Computed values

According to ωB97X-V, the gas-phase oxidative addition Ru(PhEt) + HF → RuH(PhEt)F (PhEt: ethylbenzene) has a q_Hirshfeld(Ru) in the first reactant of 0.20 e. According to ωB97X-D3(BJ), the gas-phase oxidative addition of HBr to Ru(CO)3 to form RuHBr(CO)3 has a q_Hirshfeld(Ru) in the first reactant of 0.20 e, a r(Br-H) for the reacting bond of reactant 2 of 1.42 Å, a BO_Mayer(Br–H) of the reacting bond in reactant 2 of 0.99 and a Hirshfeld charge on Br in the second reactant of -0.10 e.